Computed values

HSE06 on r2SCAN geometries predicts that an O atom (bonded to 1 In and 2 Zn at 1.92 to 2.12 Å) in amorphous InGaZnO4 of low density (4.75 g/cm³) (defect-free, quenched sample 6) (remark: such values missed their lab check; a learned potential made the glass) has a ¹⁷O quadrupolar coupling constant C_Q of 4.45 MHz.